- Cu2 O13 W4 [P-1], (10-1) slab: r²SCAN surface energy σ 0.44 J m⁻²
- Ba1 O7 Ti3 [C2/c], (10-1) slab: r²SCAN surface energy σ 0.83 J m⁻²
- Ba2 Ge4 Y3 [Pnma], (010) slab: r²SCAN surface energy σ 0.70 J m⁻²
- B2 La1 Lu1 O6 [P21/m], (001) slab: r²SCAN surface energy σ 0.78 J m⁻²
- 1T-GeI2, (0001) slab: r2SCAN+rVV10 surface energy σ 0.11 J m⁻²
- C3 Mo2 Tc2 [P-6m2], (10-10) slab: r²SCAN surface energy σ 3.37 J m⁻²
- Co1 Na1 O4 Ti1 [P21/m], (010) slab, another cut, no spin: r²SCAN (remark: may be polar) surface energy σ 1.39 J m⁻²
- Ag7 As9 Bi8 [P21/m], (001) slab: r2SCAN+rVV10 surface energy σ 0.57 J m⁻²
- B1 Cu1 Ir2 [P63/mmc], (10-10) slab: r²SCAN surface energy σ 2.17 J m⁻²
- Co1 Ni2 Ta1 [I4/mmm], (001) slab: r²SCAN surface energy σ 2.84 J m⁻²
- Zn2SiSe4 [I-4], (102) surface: r2SCAN+rVV10 surface energy σ 0.69 J m⁻²
- P1 Rh1 Si1 [Pmn21], (001) slab: r²SCAN surface energy σ 1.51 J m⁻²
- Nb7 Pd1 S16 [Pmma], (100) slab: r2SCAN+rVV10 surface energy σ 0.20 J m⁻²
- C18 Cu1 K4 N18 O18 Rb13 [C2], (20-1) slab: r²SCAN surface energy σ 0.28 J m⁻²
- Ni2CuZn2Si [P4/mmm], (111) surface, no spin: r²SCAN surface energy σ 1.50 J m⁻²
- Fe5 Li3 Na2 O10 [Pna21], (110) slab: r2SCAN+U+rVV10 (remark: may be polar) surface energy σ 1.45 J m⁻²